Simulation summary

At the r²SCAN level, ScNiCuSi2 in I-4m2 shows a nearest neighbours (Cu–Si) of 2.30 Å, a nearest neighbours (Ni–Si) of 2.30 Å, a nearest neighbours (Si–Si) of 2.30 Å and a nearest neighbours (Sc–Si) of 2.91 Å.